Simulation summary

| crystal | case | theory | remark | result |
|---|---|---|---|---|
| gas-phase reaction SnCl(OH)3 → Sn(OH)3 + Cl | - | a collision-limit estimate on ωB97M(2)//PBE0-D3(BJ) | not checked against measurements | log10 of an upper bound on the high-pressure rate constant in s⁻¹ (200 °C) -24.0; log10 of an upper bound on the high-pressure rate constant in s⁻¹ (300 °C) -17.0; log10 of an upper bound on the high-pressure rate constant in s⁻¹ (400 °C) -12.0 |
| gas-phase reaction Nb(CF3)Cl4 → NbCl4 + CF3 | - | a collision-limit estimate on r2SCAN-D4//PBE0-D3(BJ) | not checked against measurements | log10 of an upper bound on the high-pressure rate constant in s⁻¹ (200 °C) 3.0; log10 of an upper bound on the high-pressure rate constant in s⁻¹ (300 °C) 5.8; log10 of an upper bound on the high-pressure rate constant in s⁻¹ (400 °C) 7.7 |
| gas-phase reaction SnMe → Sn + Me | - | a collision-limit estimate on ωB97M(2)//PBE0-D3(BJ) | not checked against measurements; spin-orbit coupling is treated only roughly | log10 of an upper bound on the high-pressure rate constant in s⁻¹ (200 °C) -8.0; log10 of an upper bound on the high-pressure rate constant in s⁻¹ (300 °C) -3.9; log10 of an upper bound on the high-pressure rate constant in s⁻¹ (400 °C) -1.1 |
| gas-phase reaction Ge(CH2Ph)Cl3 → GeCl3 + CH2Ph | - | a collision-limit estimate on ωB97M(2)//PBE0-D3(BJ) | not checked against measurements | log10 of an upper bound on the high-pressure rate constant in s⁻¹ (200 °C) -12.3; log10 of an upper bound on the high-pressure rate constant in s⁻¹ (300 °C) -6.6; log10 of an upper bound on the high-pressure rate constant in s⁻¹ (400 °C) -2.6 |
| gas-phase reaction Cr(CO)5(py) → Cr(CO)5 + pyridine | py: pyridine | a collision-limit estimate on r2SCAN-D4//PBE0-D3(BJ) | not checked against measurements | log10 of an upper bound on the high-pressure rate constant in s⁻¹ (200 °C) 3.1; log10 of an upper bound on the high-pressure rate constant in s⁻¹ (300 °C) 5.9; log10 of an upper bound on the high-pressure rate constant in s⁻¹ (400 °C) 7.9 |
| gas-phase reaction ReCp(CO)2(PF3) → ReCp(CO)2 + PF3 | - | a collision-limit estimate on PBE0-D3(BJ) | not checked against measurements | log10 of an upper bound on the high-pressure rate constant in s⁻¹ (200 °C) -13.4; log10 of an upper bound on the high-pressure rate constant in s⁻¹ (300 °C) -7.7; log10 of an upper bound on the high-pressure rate constant in s⁻¹ (400 °C) -3.8 |
| gas-phase reaction HfF4(C2H4) → HfF4 + C2H4 | - | a collision-limit estimate on r2SCAN-D4//PBE0-D3(BJ) | not checked against measurements | log10 of an upper bound on the high-pressure rate constant in s⁻¹ (200 °C) 12.7 |
| gas-phase reaction Ti(NMe2)2(OiPr)2 → Ti(NMe2)(OiPr)2 + NMe2 | - | a collision-limit estimate on PBE0-D3(BJ) | not checked against measurements | log10 of an upper bound on the high-pressure rate constant in s⁻¹ (200 °C) -11.9; log10 of an upper bound on the high-pressure rate constant in s⁻¹ (300 °C) -6.3; log10 of an upper bound on the high-pressure rate constant in s⁻¹ (400 °C) -2.3 |
| gas-phase reaction Zn(nPr)Cl → ZnCl + nPr | - | a collision-limit estimate on PBE0-D3(BJ) | not checked against measurements | log10 of an upper bound on the high-pressure rate constant in s⁻¹ (200 °C) -12.3; log10 of an upper bound on the high-pressure rate constant in s⁻¹ (300 °C) -6.9; log10 of an upper bound on the high-pressure rate constant in s⁻¹ (400 °C) -3.1 |
| gas-phase reaction Mg(acac)2(OH2) → Mg(acac)2 + H2O | acac: acetylacetonato | a collision-limit estimate on PBE0-D3(BJ) | not checked against measurements; at the collision or kT/h limit | log10 of an upper bound on the high-pressure rate constant in s⁻¹ (400 °C) 13.1 |
| gas-phase reaction [Al(NCO)3]2 → 2 Al(NCO)3 | - | a collision-limit estimate on ωB97M(2)//PBE0-D3(BJ) | not checked against measurements | log10 of an upper bound on the high-pressure rate constant in s⁻¹ (200 °C) -1.7; log10 of an upper bound on the high-pressure rate constant in s⁻¹ (300 °C) 2.0; log10 of an upper bound on the high-pressure rate constant in s⁻¹ (400 °C) 4.6 |
| the gas-phase reaction PbI4 → PbI3 + I | - | a collision-limit estimate on PBE0-D3(BJ) | not checked against measurements | log10 of an upper bound on the high-pressure rate constant in s⁻¹ (200 °C) 1.7; log10 of an upper bound on the high-pressure rate constant in s⁻¹ (300 °C) 4.5; log10 of an upper bound on the high-pressure rate constant in s⁻¹ (400 °C) 6.5 |
| gas-phase reaction [Li(NEtMe)]2 → 2 Li(NEtMe) | - | a collision-limit estimate on r2SCAN-D4//PBE0-D3(BJ) | not checked against measurements | log10 of an upper bound on the high-pressure rate constant in s⁻¹ (200 °C) -4.4; log10 of an upper bound on the high-pressure rate constant in s⁻¹ (300 °C) -0.2; log10 of an upper bound on the high-pressure rate constant in s⁻¹ (400 °C) 2.7 |
| gas-phase reaction Ga(OH) → Ga + OH | - | a collision-limit estimate on PBE0-D3(BJ) | not checked against measurements | log10 of an upper bound on the high-pressure rate constant in s⁻¹ (200 °C) -33.3; log10 of an upper bound on the high-pressure rate constant in s⁻¹ (300 °C) -24.7; log10 of an upper bound on the high-pressure rate constant in s⁻¹ (400 °C) -18.7 |
| gas-phase reaction CoH(CO)4 → CoH(CO)3 + CO | - | a collision-limit estimate on PBE0-D3(BJ) | not checked against measurements | log10 of an upper bound on the high-pressure rate constant in s⁻¹ (200 °C) 1.9; log10 of an upper bound on the high-pressure rate constant in s⁻¹ (300 °C) 4.7; log10 of an upper bound on the high-pressure rate constant in s⁻¹ (400 °C) 6.8 |
| gas-phase reaction ZrCl3(dmae) → ZrCl3 + dmae | dmae: 2-dimethylaminoethoxo | a collision-limit estimate on PBE0-D3(BJ) | not checked against measurements | log10 of an upper bound on the high-pressure rate constant in s⁻¹ (200 °C) -36.2; log10 of an upper bound on the high-pressure rate constant in s⁻¹ (300 °C) -26.3; log10 of an upper bound on the high-pressure rate constant in s⁻¹ (400 °C) -19.4 |